r2SCAN run on B-for-Si substitution at the β-Si₃N₄(0001)/Si-terminated CoSi₂(111) CSL interface, area per solute 0.49 nm², supercell with 4:1 surface cells, rotation angle 0°, in-plane strains in Si₃N₄ of -1.2% and -1.2% (remark: not checked against measurements; an idealized interface, with no sites tried inside the Si3N4; the fracture surfaces are metastable) finished: bulk-to-free-surface segregation energy of a substitutional solute, bulk CoSi₂ to CoSi₂ fracture surface (negative ⇒ segregation favoured) = -0.60 eV
r²SCAN+rVV10 run on S substituting for Si at the coincidence interface of Si-terminated CoSi2(111) with two sheets of graphene, 1 solute per 1.10 nm², 3:7 surface-cell coincidence, twist 10.9°, graphene strain 0.1% and 0.1% (remark: not checked against measurements; an idealized interface, with no sites tried inside the graphene) finished: bulk-to-free-surface segregation energy of a substitutional solute, bulk CoSi₂ to CoSi₂ fracture surface (negative ⇒ segregation favoured) = -1.93 eV
r2SCAN run on Al substituting for Co at the coincidence interface of Si-terminated CoSi2(111) with Ru(0001), one impurity atom per 0.86 nm², near-coincidence match of 7:13 surface cells, in-plane rotation 5.2°, misfit accommodated by straining the ruthenium 2% and 2% (remark: not checked against measurements; an idealized interface, with no sites tried inside the Ru; the conductor would break within itself first) finished: bulk-to-free-surface segregation energy of a substitutional solute, bulk CoSi₂ to CoSi₂ fracture surface (negative ⇒ segregation favoured) = -1.79 eV
r2SCAN run on substitutional B on the Si site at the Si-terminated CoSi₂(111)/N-terminated WC-type TaN(0001) coincidence interface, area per solute 0.86 nm², supercell with 7:12 surface cells, rotation angle 10.9°, in-plane strains in TaN of -2.2% and -2.2% (remark: not checked against measurements; an idealized interface, with no sites tried inside the TaN; a lower structure may exist; the clean interface may be only metastable; the conductor would break within itself first; the fracture surfaces are metastable) finished: bulk-to-free-surface segregation energy of a substitutional solute, bulk CoSi₂ to CoSi₂ fracture surface (negative ⇒ segregation favoured) = -0.75 eV